Calculated properties

crystal & symmetry & system & theory & remark & result \\
\hline
Na$_3$ClI$_2$ & Imm2 & - & r²SCAN & - & cell volume per atom 38.3 Å³ per atom \\
Cd$_2$GeSe$_4$ & I$\bar{4}$ & - & r²SCAN & - & orientationally averaged effective hole mass (harmonic average) 0.346 m_0; energy relative to the Aem2 phase -69.97 meV atom⁻¹ \\
LiAgIn$_2$Sn$_2$Se$_8$ & Imm2 & - & LDA & doubtful: it includes the strain energy of another functional's geometry & E$_f$ -0.47 eV/atom \\
YMn3Ga9 & #12 & - & PBEsol & doubtful: the run may have ended in a false, metastable or unconverged electronic or spin state & cell volume per atom 15.0 Å³ per atom \\
WMo$_2$TaSe$_8$ & P3m1 & - & rVV10 & - & E$_f$ -0.59 eV/atom \\
C20H10N2 & P-1 & at 1.5 GPa & r2SCAN+D3(BJ) & - & theoretical minimum direct energy gap 0.863 eV \\
Y6Ag4AlGa & C2/m & +0.8% biaxial strain in the (010) plane & BEEF-vdW & - & theoretical band gap E$_g$ 0.00 eV \\
Mg2Zn3SeSTe3 & #20 & - & PBEsol & - & cell volume per atom 26.7 Å³ per atom \\